First-principles data

- LaAs₂P (Pm), mobile electrons: HSE06+SOC maximum power factor per unit relaxation time (PF/τ) at 300 K 5.8 ×10¹⁰ W/(m K² s), maximum power factor per unit relaxation time (PF/τ) at 600 K 11 ×10¹⁰ W/(m K² s), maximum power factor per unit relaxation time (PF/τ) at 900 K 22 ×10¹⁰ W/(m K² s)
- Ru₃Nb₂Ge₂ (R3m): r2SCAN (remark: signs depend on the cell's orientation) d15 -1.9 pC/N, d22 2.5 pC/N, d31 -0.4 pC/N, d33 1.5 pC/N